Computed values

the cesium ruthenium oxide CsRuO3 [P-6m2] was studied in r²SCAN, where its ρ equals 5.20 g/cm3, its formation energy ΔEcp relative to the most competing phases equals 4 meV/atom and its cohesion energy equals 4.50 eV atom⁻¹.